{"compound": "monoclinic Ta5W5Mo2", "space_group": "C2/m, #12", "method": "DFT-r2SCAN", "Mo-site V_zz [×10²¹ V/m²]": 0.82, "EFG asymmetry (Mo)": 0.62, "magnitude of C_Q(Mo) [MHz]": 0.434, "highest Mo NQR frequency [MHz]": 0.122}
{"compound": "monoclinic In5Bi", "space_group": "C2/m, #12", "method": "DFT-r2SCAN", "Bi-site V_zz [×10²¹ V/m²]": -22.3, "EFG asymmetry (Bi)": 0.25, "magnitude of C_Q(Bi) [MHz]": 227, "highest Bi NQR frequency [MHz]": 37.7}
{"compound": "hexagonal YZnSi", "space_group": "P63/mmc, #194", "method": "DFT-r2SCAN", "Si-site V_zz [×10²¹ V/m²]": 0.09, "EFG asymmetry (Si)": 0.00}
{"compound": "tetragonal RhPtGa4", "space_group": "I41/amd, #141", "method": "DFT-r2SCAN", "Ga-site V_zz [×10²¹ V/m²]": -1.83, "EFG asymmetry (Ga)": 0.88, "magnitude of C_Q(Ga) [MHz]": 7.56, "highest Ga NQR frequency [MHz]": 4.24}